Calculated properties

* U2SbN2 in I4/mmm, (101) surface, 10.9 Å film: DFT (PBEsol) E_vac − E_F 2.38 eV
* Tl3ClBr2 in #164: PET-OMat-S (machine-learned potential) cell volume per atom 37.4 Å³/atom
* TiMo3Ge7Si in Pm: DFT-LDA N(E) within ~0.4 eV of E_F 0.403 states/eV per atom
* Ga2Ge2O7 in P21/c, (010) surface, 9.7 Å film: DFT-LDA electron affinity (EA) 6.17 eV
* SnGe2 in C2/m, (001) surface, 8.2 Å film, hydrogen-capped: r²SCAN+rVV10 E_vac − E_VBM 4.39 eV
* Mn2VS4 in C2/m, (110) surface, 9.2 Å film: PBEsol+DMFT largest screened d-shell local moment in the paramagnetic phase 4.262 μB, largest equal-time local magnetic moment of any d shell 4.338 μB
* Ca2Rh2Sb (calcium rhodium antimonide) in #15, (100) surface, 14.4 Å thick: HSE06 hybrid DFT (remark: doubtful: it includes the strain energy of another functional's geometry) γ_surf 1.11 J m-2
* Rh6SrSbAs3 in #187: mBEEF N(E) within ~0.4 eV of E_F 0.481 states/eV per atom
* Ti6Ga2C in P4/mmm, W substituting for Ti (12-fold site), 1 in 24: HISS N(E) within ~0.4 eV of E_F 0.575 states/eV per atom
* IrN2 in P21/c: HSE06 hybrid DFT computed widest DOS gap near the Fermi level E_F 1.114 eV, computed energy gap between occupied and unoccupied states 1.114 eV
* ScGeTe3 in #11: r2SCAN meta-GGA N(E) within ~0.2 eV of E_F 0.380 states/eV per atom
* Co5Ni in P-62m: DFT-LDA N(E) within ~0.2 eV of E_F 0.892 states/eV per atom, spin polarization near E_F -59.62 %, largest local magnetic moment (spin contribution) 1.547 μB
* Pt-Pd compound Pt3Pd7 in #2, Au-on-Pd substitution (AuPd) (site 1 of 4), substituted fraction x = 1/21: SOGGA11 N(E) within ~0.4 eV of E_F 1.636 states/eV per atom
* Al(001) surface in #213, 6.9 Å thick: DFT (PBEsol) E_vac − E_F 4.21 eV; vs experiment: Al (fcc, Fm-3m): work function 4.41 eV ((001) face)
* double perovskite TaYSr2O6: HSE06 hybrid DFT ΔE_f -3.29 eV atom⁻¹
* ordered CsYS1.5Te0.5 in #156, neutral Cs self-interstitial (Cs_{i}), simulation box of 32 atoms: r2SCAN meta-GGA computed widest DOS gap near the Fermi level E_F 1.452 eV, computed energy gap between occupied and unoccupied states 0.000 eV
* ordered SnS0.5Te0.5(010) surface in #26, 13.8 Å thick: HSE06 hybrid DFT E_vac − E_VBM 4.94 eV
* Ge2Si2C in #44: SevenNet-l3i5 (machine-learned potential) (remark: doubtful: it relaxed to a cell whose proportions differ from the given one's by over 8%) VRH shear modulus G 38.18 GPa, Young's modulus (Voigt–Reuss–Hill average) 101.7 GPa, Poisson's ratio (Hill) 0.332, H_V (empirical estimate) 5.766 GPa, longitudinal sound speed in the polycrystalline material 6.098 km/s, transverse elastic wave velocity in the polycrystal 3.060 km/s
* NiAs-type TiSe(11-20) surface in #194, 10.1 Å thick: WC E_vac − E_F 3.82 eV
* Cs2Tl3Br5 (cesium thallium bromide) in #12: r2SCAN meta-GGA electron effective mass 0.87 m_e
* Ba-Pd-In compound Ba2Pd3In in #166, neutral interstitial N (N_{i}), simulation box of 24 atoms: DFT-LDA N(E) within ~0.4 eV of E_F 0.479 states/eV per atom
* ordered Hf0.25Zr0.5Ti0.25Se2 in #156, In-on-Zr substitution (InZr) (site 1 of 2), substituted fraction x = 1/8: r²SCAN+rVV10 substitution energy 3.99 eV
* CoCu7 in P21/m, (010) surface, 5.0 Å film: HSE06 hybrid DFT (remark: doubtful: the result may have an error that comes from the set-up or the analysis) largest local magnetic moment (spin contribution) 2.005 μB
* ScZrTaO6 (scandium zirconium tantalum oxide) in #102, (100) surface, 7.2 Å thick: HISS+SOC E_vac − E_VBM 9.43 eV
* MgMoF6 (magnesium molybdenum fluoride) in #12: rVV10 (remark: doubtful: the gap is so narrow that the bands may be crossed or inverted) computed band gap 0.11 eV
* PbRbSbCl6 in #149: HSE06 hybrid DFT computed widest DOS gap near the Fermi level E_F 3.875 eV, computed energy gap between occupied and unoccupied states 3.875 eV
* V2CGe in #160: HSE06 hybrid DFT computed band gap 0.00 eV; vs experiment: V2CGe (MAX phase, P63/mmc): band gap 0 eV (a metal, no gap)
* D011 Al3Ni: r2SCAN meta-GGA lattice parameter a 6.551 angstrom, cell length b 7.303 angstrom, unit-cell parameter c 4.778 angstrom, theoretical density 4.058 g/cm³, average distance from each atom to its closest neighbor 2.426 angstrom, minimum nearest-neighbour distance 2.426 angstrom; vs experiment: a = 6.61 Å (ε, oP16, on the paper's own axes), density 3.95 g/cm³ (ε)
* AlGaBSb3 in #44: PET-OMAD-S (machine-learned potential) cell volume per atom 24.8 Å³/atom
* YZrN2 in P4/mmm, (110) surface, 4.7 Å film: TM (remark: doubtful: it includes the strain energy of another functional's geometry) γ_surf 1.49 J m-2
* SrInAlGe2 (strontium indium aluminum germanide) in #156, (11-20) surface, 6.5 Å thick: HSE06 hybrid DFT computed band gap 0.15 eV
* La4GePTe2 in #10, neutral Te-on-P antisite defect (TeP), 32-atom simulation cell, with respect to the elemental phases: DFT (PBEsol) defect formation energy -0.04 eV